crystal	symmetry	system	theory	remark	harmonic wavenumber [cm-1]
cubic Y$_2$O$_3$	Ia-3, cubic	N–N complex (N$_{\mathrm{O}}$–N$_{\mathrm{O}}$), charge +3, C1 symmetry, local vibrational mode: the only one, mainly a stretch of N-N	RPBE at r2SCAN's lattice	its lab check passed, but had no case like this	1812